Calculated properties

Formula, Symmetry, System, Method, Polarization extinction ratio (PER) of the wire grid at 365 nm [dB], WGP transmittance at 365 nm [%]
VMgCuO4, Cmcm, -, "Meep, on r2SCAN+U with the gap of HSE06", 8.2, 80
PdWTi2, P4/mmm, -, "Meep, on r2SCAN", 35.3, 64
OsNb2B2, P4/mnc, -, "Meep, on r2SCAN", 42.7, 62
L21 VRu2Si, -, -, "Meep, on r2SCAN", 46.6, 60
rock-salt LaN, Fm-3m, -, "Meep, on r2SCAN with the gap of HSE06", 8.8, 78
hcp scandium, -, "gap: HSE06, wavelength: 365, period: 100, width: 30, height: 150", "Meep, on r2SCAN", 18.5, 63
Ni3(PO4)(P2O7), P21/c, -, "Meep, on r2SCAN with the gap of HSE06", 2.4, 83
SrVO6P, P2_1/c, -, "Meep, on r2SCAN with the gap of HSE06", 0.0, 96
V2MgO5, Cmcm, -, "Meep, on r2SCAN+U with the gap of HSE06", 0.0, 96
Sc4SbTe3, P6_3/mmc, -, "Meep, on r2SCAN+rVV10", 20.6, 68
Co15Mn2La2, R-3m, -, "Meep, on r2SCAN", 30.0, 69
Cu2VO7As, Cc, -, "Meep, on r2SCAN+U with the gap of HSE06", 0.0, 96
GaMg8, I4/mmm, -, "Meep, on r2SCAN", 22.3, 85
α-cobalt diiodide, -, "gap: G0W0, wavelength: 365, period: 100, width: 30, height: 150", "Meep, on r2SCAN+rVV10 with the gap of VASP's G₀W₀@r2SCAN", 6.9, 84
CsHgIn6, R-3m, -, "Meep, on r2SCAN", 26.0, 72
hercynite (ferrous aluminate), -, -, "Meep, on r2SCAN with the gap of HSE06", 0.0, 96